Calculated properties

the 8-formula-unit anatase TiO2 supercell with 3 Te substituted for Ti (P1, one SQS, σij = 0, ideal anatase frame with a ≤ b) was studied in DFT-LDA (remark: not checked against measurements; the anatase cell is partly reconstructed), where its unit-cell dimension a equals 3.578 Å, its cell parameter along the b axis equals 3.756 Å, its c equals 11.010 Å, its unit-cell volume per formula unit (V/Z) equals 36.39 Å^3 and its largest deviation of α, β or γ from 90° equals 10.0 degrees.

Within HSE06-D3//r2SCAN+rVV10, O2 adsorbed on a freestanding MoS2 monolayer with one S vacancy per 16 top-layer S sites (coverage 0.72 × 10¹⁴ cm⁻², molecular state) (remark: not checked against measurements) is found to have an Ead (negative values indicate attraction to the surface) of -2.02 eV.

Within scalar-relativistic r2SCAN, an isolated Se⁰–In⁰ atom pair (lowest-lying state found, central collision (b = 0), energy in the centre-of-mass frame) (remark: not checked against measurements) is found to have a distance of closest approach at 1 eV of 1.852 Å, a distance of closest approach at 3 eV of 1.777 Å, a distance of closest approach at 10 eV of 1.618 Å, a distance of closest approach at 30 eV of 1.403 Å, a distance of closest approach at 100 eV of 1.134 Å and a distance of closest approach at 300 eV of 0.903 Å.

the aqueous reaction H15FSi10 (SMILES F[Si]12[SiH2][SiH]3[SiH2][SiH]([SiH2][SiH]([SiH2]3)[SiH2]1)[SiH2]2) + H2O2 → H15FOSi10 (SMILES F[Si]12O[SiH2][SiH]3[SiH2][SiH]([SiH2][SiH]([SiH2]3)[SiH2]1)[SiH2]2) + H2O (un-ionized molecules at 1 M in pure water, without explicit solvation) was studied in r2SCAN-D4/SMD//B3LYP-D4 (remark: checked against only a few measurements), where its G(products) − G(reactants) at 25 °C equals -488.8 kJ/mol.

Within rev-vdW-DF2, Al-terminated θ-CuAl2(001) with an adlayer of Si atoms (1.46 nm² of surface per periodic cell) (remark: not checked against measurements) is found to have an integral formation energy per adsorbate at 0.7 nm⁻², SiH4(g)/H2(g) references of -0.45 eV, an integral formation energy per adsorbate at 2.7 nm⁻², SiH4(g)/H2(g) references of -0.36 eV, an integral formation energy per adsorbate at 5.5 nm⁻², SiH4(g)/H2(g) references of -0.20 eV, an integral formation energy per adsorbate at 8.2 nm⁻², SiH4(g)/H2(g) references of -0.07 eV, an integral formation energy per adsorbate at 13.7 nm⁻², SiH4(g)/H2(g) references of 0.02 eV and an integral formation energy per adsorbate at 19.2 nm⁻², SiH4(g)/H2(g) references of 0.15 eV.

interstitial H near the interface of amorphous Al2O3 on amorphous InGa3Zn2O8 (0.6 Å into the amorphous InGa3Zn2O8 from interface 1, bonded to 1 O at charge +1, bonded to 1 Zn at charge -1) was studied in HISS (remark: one site in one model; one charge is only metastable; the glass itself may hold the carrier; its depth differs with its charge; the same calculation in HSE06 missed its lab check), where its (+1/-1) charge transition level above the a-InGa3Zn2O8 VBM equals 4.23 eV.

Within HSE06 hybrid DFT, Pd on Hf's site in monoclinic HfO2 (space group P21/c) (net spin 2 μB at charge +2 and 1 μB at charge +1) (remark: from an extrapolated curve; such values missed their lab check) is found to have a structural relaxation energy of the q = +2 state from the atomic positions of the q = +1 state of 0.90 eV and a Huang–Rhys factor S for relaxation in charge state +2 from the geometry of charge state +1 of 30.

Within HSE06 on r2SCAN geometries, an O atom (bonded to 2 In, 1 Ga and 1 Zn at 1.90 to 2.25 Å) in amorphous InGaZnO4 (defect-free, quenched sample 2) (remark: such values missed their lab check; a learned potential made the glass) is found to have a ¹⁷O quadrupolar coupling constant C_Q of -4.03 MHz.